First-principles data

| crystal | case | method | remark | result |
|---|---|---|---|---|
| clean TiN(100) surface | reaction MoCl5 → MoCl4* + Cl* at a full inhibitor layer of phenol (bound by phenol → C6H5O* + ½ H2; 5.6 per nm²), less one molecule per cell,, supercell area of 1.78 nm² | optB88-vdW//r2SCAN+rVV10 | not checked against measurements | final-state energy with products adsorbed, relative to reactants at infinite separation -2.82 eV |
| hydroxylated monoclinic HfO2(-111), with 2.3 terminal OH and 2.3 bridging OH per nm² | bis(ethylcyclopentadienyl)ruthenium adsorbed on a full inhibitor layer of aniline (bound by aniline + OH* → C6H6N* + H2O; 4.6 per nm²), less one molecule per cell,, 1.31 nm² cell | rev-vdW-DF2//r2SCAN+rVV10 | not checked against measurements | molecular E_ads, negative for exothermic adsorption -0.71 eV |
| bare W(110) | reaction [C2H5O]* + HfCl4 → Cl* + [C2H5O]HfCl3 at a full inhibitor layer of (3-aminopropyl)triethoxysilane (bound by APTES → SiC7H18NO2* + C2H5O*; 1.3 per nm²), 1.48 nm² cell | rev-vdW-DF2//r2SCAN+rVV10 | not checked against measurements; the reference layer relaxed to a lower form | transition-state energy referenced to the reactants at infinite separation 0.56 eV; transition-state energy relative to the adsorbed state 1.01 eV; ΔE_rxn (separated reactants → separated products) -0.39 eV |
| a-SiO2 with a surface OH coverage of 4.1 per nm² | reaction O-[C3H9Si]* + Cu(dmap)2 → O-Cu(dmap)* + [C3H9Si]dmap (Cu(dmap)2 = bis(1-dimethylamino-2-propoxo)copper) at a full inhibitor layer of (dimethylamino)trimethylsilane (bound by SiMe3(NMe2) + H* → SiC3H9* + C2H7N; 2.8 per nm²), supercell area of 1.45 nm² | optB88-vdW//r2SCAN+rVV10 | not checked against measurements; one patch of a glass that a learned potential made; the slab has a lower form | final-state energy with products adsorbed, relative to reactants at infinite separation -0.22 eV; ΔE_rxn (separated reactants → separated products) 0.10 eV |
| Ru(0001)-(1×1)-H with H in fcc sites | reaction RuCp2 → C10H9Ru* + H* (by C-H scission; RuCp2 = bis(cyclopentadienyl)ruthenium), supercell area of 1.01 nm² | r2SCAN+rVV10 | - | net Bader charge of the reacting Ru atom at the TS 0.29 e; net Bader charge of the reacting C atom at the TS -0.27 e; net Bader charge of the reacting H atom at the TS 0.03 e |